First-principles data

## Ta₂MoWIr₆Co₆ (Imm2)
HSE12 results
remark: doubtful: it includes the strain energy of another functional's geometry
energy relative to the composition-weighted average of TaWIr<sub>3</sub>Co<sub>3</sub> and TaMoIr<sub>3</sub>Co<sub>3</sub> in their Amm2 forms: 187.6 meV/atom